Simulation summary

Compound & Space group & System & Theory & Remark & Average carrier speed at the Fermi level [×10⁵ m/s] \\
\hline
CaPd$_{2}$P$_{2}$ & I4/mmm, tetragonal & r2SCAN structure & DFT (r2SCAN) & - & 6.99 \\
half-Heusler MgPtSb & F-43m, cubic & r2SCAN structure & DFT (r2SCAN) & - & 9.23 \\
CuAu$_{3}$ & Pm-3m, cubic & r2SCAN structure & LAK & - & 12.3 \\
α-Nb$_{2}$C & Pnma, orthorhombic & r2SCAN structure, axes b < c < a & LAK & - & 4.30 \\
LiIrAl$_{2}$ & Fm-3m, cubic & r2SCAN structure & DFT-PBEsol & - & 8.64 \\
Ir$_{2}$P & Fm-3m, cubic & r2SCAN structure & DFT-PBEsol & the lattice has imaginary phonons at 295 K in one or more functionals & 11.2 \\
Lu6Ni2Sn & Immm & r2SCAN structure, axes a < b < c & DFT (r2SCAN) & - & 2.02 \\
SrIr$_{2}$B$_{2}$ & Fddd, orthorhombic & r2SCAN structure, axes a < b < c & DFT (r2SCAN) & - & 4.74 \\
C15 Au$_{2}$Pb & - & r2SCAN structure & LAK & - & 6.41 \\
orthorhombic PtSi & Pnma & r2SCAN structure, axes b < a < c & r2SCAN with spin–orbit coupling & the lattice has imaginary phonons at 295 K in one or more functionals & 7.73 \\
MoP2 & Cmc21 & r2SCAN structure, axes a < c < b & DFT (r2SCAN) & - & 4.32 \\
LaRh$_{3}$Si$_{2}$ & Imma, orthorhombic & r2SCAN structure, axes c < a < b & hybrid DFT (HSE06) & - & 6.69 \\